Crystal & Case & Theory & Remark & Work function with the adsorbate [eV] \\
\hline
bare Cu(111) surface & adsorbed product of the step Ti(NMe2)3* → Ti(NMe2)2* + NMe2* (earlier: Ti(NMe2)4 dissociates at its bond to NMe2), areal coverage of 1.14 per square nanometer & r2SCAN on r2SCAN+rVV10 geometries & the product may have lower forms & 3.16 \\